formula & space group & theory & correction by AFQMC to the volume [%] \\
\hline
AgBF$_4$ (silver fluoborate) & #62 & AFQMC on the volume (against r²SCAN+rVV10) & 5.4 \\
Ruddlesden-Popper Ba$_2$ZrS$_4$ & - & AFQMC on the volume (against r²SCAN) & -2.3 \\